compound; system; theory; remark; stiffness coefficient C44 [GPa]; stiffness coefficient C55 [GPa]; stiffness coefficient C66 [GPa]
polar orthorhombic (Pca21) ZrO2 with Ba on 6.25% of the cation sites and W on 6.25% of the cation sites; stress-free, one quasi-random Zr28Ba2W2O64 cell, single domain, axis 1 the long one and 3 along the polarization as counted from fluorite; DFT (r2SCAN); "not checked against measurements; the polar phase is strongly distorted"; 47; 39; 69